Computed values

| formula | space group | case | theory | result |
|---|---|---|---|---|
| tetragonal intermetallic SrAlGa5 | P4mm | - | DFT-r2SCAN | electronic density of states near the Fermi level (within about 0.4 eV) 0.282 states/eV per atom |
| monoclinic Mg6 S1 Se5 | C2/m | - | N12 | K_0 66 GPa |
| monoclinic intermetallic Hf2CoSn (100) surface | P21/m | 5.4 Å film | DFT-r2SCAN | surface energy 1.40 J/m2 |
| monoclinic tantalum tungsten carbide (Ta6WC7) | C2/m | (001) face, 13.9 Å film | DFT-PBEsol | surface energy 2.61 J/m2 |